First-principles data

crystal, space group, system, method, energy cost of the most favourable interchange of one indium atom and one tin atom [eV]
In2SnTe, I-42d, elements: In and Sn, r²SCAN+rVV10, 0.78